B2GP-PLYP-D3(BJ)//ωB97X-D3(BJ) run on gaseous WF3(OH), name: trifluoro(hydroxo)tungsten finished: electronic energy of the triplet relative to the singlet = 0.53 eV
ωB97M-V//ωB97X-D3(BJ) run on gaseous HfMeF, name: fluoro(methyl)hafnium (remark: the spin-orbit correction may lower a closed shell slightly too much) finished: electronic energy of the triplet relative to the singlet = 0.62 eV
ωB97M-V//ωB97X-D3(BJ) run on gaseous NbO(NH2)2⁻, singlet, anion of: diamidooxoniobium finished: electronic energy of the triplet relative to the singlet = 0.39 eV
PBE0-D3(BJ)//ωB97X-D3(BJ) run on gaseous MoCp(OH)2⁺, singlet, cation of: (cyclopentadienyl)dihydroxomolybdenum (remark: a ground state's spin is unsure) finished: electronic energy of the triplet relative to the singlet = -0.01 eV
ωB97M-V//ωB97X-D3(BJ) run on gaseous Ir(O2CH)2⁻, singlet, anion of: bis(formato)iridium (remark: a ground state's spin is unsure) finished: electronic energy of the triplet relative to the singlet = 0.10 eV
B2GP-PLYP-D3(BJ)//ωB97X-D3(BJ) run on gaseous WCp(CO)2⁺, singlet, cation of: dicarbonyl(cyclopentadienyl)tungsten (remark: a ground state's spin is unsure; spin-contaminated) finished: electronic energy of the triplet relative to the singlet = 0.05 eV, electronic energy of the quintet relative to the singlet = 0.58 eV
B2GP-PLYP-D3(BJ)//ωB97X-D3(BJ) run on gaseous RuCl3Br, name: bromotrichlororuthenium (remark: a ground state's spin is unsure) finished: electronic energy of the triplet relative to the singlet = 0.32 eV, electronic energy of the quintet relative to the singlet = 0.30 eV
r²SCAN-D4//ωB97X-D3(BJ) run on gaseous CI2, name: diiodomethylene finished: electronic energy of the triplet relative to the singlet = 0.17 eV
ωB97M-V//ωB97X-D3(BJ) run on gaseous RuI4, name: ruthenium tetraiodide finished: electronic energy of the triplet relative to the singlet = 0.32 eV, electronic energy of the quintet relative to the singlet = 0.43 eV
B2GP-PLYP-D3(BJ)//ωB97X-D3(BJ) run on gaseous ZrMeCl2⁻, singlet, anion of: dichloro(methyl)zirconium (remark: a ground state's spin is unsure) finished: electronic energy of the triplet relative to the singlet = 0.17 eV
r²SCAN-D4//ωB97X-D3(BJ) run on gaseous TaO(OMe), name: methoxooxotantalum finished: electronic energy of the triplet relative to the singlet = 0.26 eV
PBE0-D3(BJ)//ωB97X-D3(BJ) run on gaseous BHEt⁻, singlet, anion of: ethylhydridoboron (remark: a ground state's spin is unsure) finished: electronic energy of the triplet relative to the singlet = -0.01 eV
ωB97M-V//ωB97X-D3(BJ) run on gaseous P(vinyl), name: vinylphosphorus finished: electronic energy of the triplet relative to the singlet = 0.42 eV
B2GP-PLYP-D3(BJ)//ωB97X-D3(BJ) run on gaseous Zr(OtBu)2, name: bis(tert-butoxo)zirconium finished: electronic energy of the triplet relative to the singlet = 0.05 eV
B2GP-PLYP-D3(BJ)//ωB97X-D3(BJ) run on gaseous RuFCl3, name: trichlorofluororuthenium (remark: a ground state's spin is unsure) finished: electronic energy of the triplet relative to the singlet = 0.18 eV, electronic energy of the quintet relative to the singlet = 0.12 eV
PBE0-D3(BJ)//ωB97X-D3(BJ) run on gaseous IrOI, name: iodooxoiridium (remark: a ground state's spin is unsure) finished: electronic energy of the triplet relative to the singlet = -0.02 eV